Sr3In2N4 [C2/c]
functional: r2SCAN shifted to the HSE06 gap
static refractive index n(0): 2.47
electronic dielectric constant: 6.12
refractive index at 589 nm: 2.78
long-wavelength birefringence: 0.085
Δn(589 nm): 0.158
photon energy at which the direct absorption coefficient reaches 1 μm⁻¹: 1.84 eV

tetragonal NiRhPtAl [I$\bar{4}$m2]
functional: r2SCAN meta-GGA
bulk modulus: 217 GPa

SrYCuSe2S [Cmcm]
functional: r2SCAN meta-GGA
C44: 18.1 GPa
C55: 34.7 GPa
C66: 43.2 GPa

orthorhombic MgZn$_2$S$_3$ [Imm2]
functional: r2SCAN meta-GGA
E$_{form}$: -1.19 eV atom⁻¹

monoclinic Ag$_5$Cu$_3$HP$_4$O$_{16}$ [C2/c]
functional: r2SCAN meta-GGA
hole eff. mass (b direction): 1.2 mₑ
a-axis hole mass m$_h$,a: 49 mₑ

trigonal CaMgPt$_2$Ga$_2$ [P$\bar{3}$m1]
functional: r2SCAN meta-GGA
volume: 18.9 Å³/atom

Li2PbGeSe2S2 [C2]
functional: r2SCAN meta-GGA
sulfur electric field gradient (V$_{zz}$): 13.3 ×10²¹ V/m²
asymmetry parameter of the electric field gradient at S: 0.45
absolute value of the nuclear quadrupole coupling constant of sulfur: 22.2 MHz
highest S NQR frequency: 11.5 MHz

monoclinic V$_6$CP$_2$ [C2/m]
functional: r2SCAN meta-GGA
real part of the dielectric constant at a wavelength of 633 nm: -0.20
imaginary part of the relative permittivity at 633 nm: 25